Calculated properties

| Crystal | Symmetry | Case | Theory | Remark | Surface formation energy [J/m^2] |
|---|---|---|---|---|---|
| Sc2SbSe (11-20) | P-6m2 | 3.9 Å thick | PET-OMat-S (machine-learned potential) | - | 0.53 |
| Pt3YAs (100) | I4mm | 10.0 Å thick | HSE06 | doubtful: it includes the strain energy of another functional's geometry | 1.50 |
| AlZn2Ti5 (100) | I4/mmm | 9.9 Å thick | WC | doubtful: it includes the strain energy of another functional's geometry | 2.14 |
| Ge3SeTe2 (11-20) | P3m1 | 4.1 Å thick | HSE06 | doubtful: it includes the strain energy of another functional's geometry | 0.18 |